Simulation summary

Within transition-state theory on optB88-vdW//r²SCAN+rVV10, tetrakis(dimethylamido)hafnium adsorbed on a full inhibitor layer of iodoethane (bound by EtI → C2H5* + I*; 2.7 per nm²) on bare Cu(111) slab (A = 1.48 nm² per cell) (remark: not checked against measurements; with estimated vibrations) is found to have an Arrhenius E_des for intact molecular desorption at 250 °C of 0.78 eV, a log10(k_des/s⁻¹) for molecular desorption at 150 °C of 9.8, a log10(k_des/s⁻¹) for molecular desorption at 250 °C of 11.6 and a log10(k_des/s⁻¹) for molecular desorption at 350 °C of 12.8.
An O atom (bonded to 2 In and 2 Zn at 1.95 to 2.24 Å) in melt-quenched amorphous InGaZnO4 (quench rate 270 K/ps) (defect-free, melt-quenched sample 5) was studied in r²SCAN (remark: such values missed their lab check; a learned potential made the glass), where its oxygen-17 quadrupolar coupling C_Q equals -2.71 MHz and its EFG asymmetry parameter η equals 0.18.